Computed values

compound, space group, system, method, ΔE_f [eV]
Na3WO3F3, #146, "neutral tungsten on the sodium site (W_{Na}) (site 3 of 3), 30-atom cell, μ_i = μ_i(pure element)", GGA-PBEsol, 5.85
Mn2NiGe, #123, "neutral manganese on the germanium site (Mn_{Ge}), 32-atom cell, μ_i = μ_i(pure element)", r²SCAN, 0.92
Ti3VC3, #63, "neutral titanium vacancy (Vac_{Ti}) (site 2 of 2), 28-atom cell, μ_i = μ_i(pure element)", r²SCAN+D3(BJ), 7.40
In2PSb, Pm, "neutral In vacancy (site 5 of 6), 24-atom cell, from the pure elements", r²SCAN, 3.22